Simulation summary

Crystal, Symmetry, Case, Functional, Remark, Cleavage energy [J/m2]
Mn1 Pt1 Se4, C2/m, "2D sheet, 1 layer thick", rVV10, not the ground state, 0.48
Co2Te2ClBr, Pmm2, "sheet, 2 layers", r²SCAN+rVV10, -, 0.33
I3 Nb1 Te1, P2/c, "2D sheet, 2L", PET-MAD-S 1.6+D3(BJ) (machine-learned potential), -, 0.26
Pt1 Se6 Sn2, R3̄, "2D sheet, 2L", vdW-DF3-opt2, -, 0.32
Bi2 Ge2 S5, P3̄m1, "2D sheet, 2L", LDA, -, 0.26
Sb3Se4, C2/m, "sheet, 1 layer", BEEF-vdW, -, 0.19
Zr3S2Se4, C2/m, "sheet, 1 layer", r²SCAN+D3(BJ), -, 0.34
ZnIn2S4, R3m, "sheet, 2 layers", MACE-MPA-0+D3(BJ) (machine-learned potential), -, 0.49